DFT results

HSE06 gives Cd2Mg2SeTe3 in P3m1 a theoretical electronic band gap of 2.03 eV.

MACE-MPA-0 (machine-learned potential) gives YZnSbO in P4/nmm a bulk modulus B0 of 77 GPa.

r2SCAN+D3(BJ) predicts that ZrTe2S6 in C2/m has a lattice parameter a of 12.06 Å, a cell parameter along the b axis of 3.748 Å, a lattice parameter c of 10.60 Å, a mass density of 4.079 g/cc, an average distance from each atom to its closest neighbor of 2.600 Å and a lattice angle β of the conventional cell of 113.7 °.

optB88-vdW predicts that Cu4Sn intermetallic in I4/m (+1.6% biaxial strain in (001), no Poisson relaxation) has a density of states N(E) averaged over approximately EF ± 0.2 eV of 0.275 states/eV per atom, a strain energy of 5.510 meV atom⁻¹ and an average in-plane stress (σxx + σyy)/2 (tensile > 0) of 3.848 GPa.

r²SCAN predicts that V3Mn6Al2Ga intermetallic in Immm (remark: doubtful) has a density of states N(E) averaged over approximately EF ± 0.4 eV of 0.450 states/eV per atom, a spin polarisation near the Fermi level of 11.16 %, a maximum phonon frequency at Γ (simulation cell) of 339.7 cm⁻¹, a largest local magnetic moment (spin contribution) of 3.398 μ_B and an energy relative to the composition-weighted average of VMn2Ga and VMn2Al in their Fm-3m forms of 0.349 meV atom⁻¹.

vdW-DF-cx gives HfTiPd in P4/nmm a density of states N(E) averaged over approximately EF ± 0.2 eV of 0.703 states/eV per atom.

HSE06 predicts that MgZn3Se2STe in Cm has a theoretical electronic band gap of 2.21 eV.

PBEsol predicts that Nb2TiMo intermetallic in Fm-3m has a bulk modulus B0 of 185 GPa.

PET-OMAD-S (machine-learned potential) predicts that the scandium gallium nitride Sc2GaN3 in P-3m1 (remark: without LO-TO splitting) has a highest optical phonon frequency at Γ of 647 cm⁻¹.

PBEsol predicts that the indium bismuth sulfide InBiS2 in C2/m (external pressure of 8 GPa) has a lattice parameter a of 16.15 Å, a cell parameter along the b axis of 3.601 Å, a lattice parameter c of 6.025 Å, a mass density of 7.392 g/cc, an average distance from each atom to its closest neighbor of 2.564 Å and a minimum first-shell distance around S of 2.524 Å.

WC gives Fe2PdPtNi4B4 in Amm2 a density of states N(E) averaged over approximately EF ± 0.4 eV of 0.774 states/eV per atom, a spin polarisation near the Fermi level of -28.94 % and a largest local magnetic moment (spin contribution) of 2.086 μ_B.

r²SCAN gives CoAuBi3 intermetallic in P21/m (biaxially strained by +2% in the (001) plane) an atomic volume of 25.2 Å3/atom.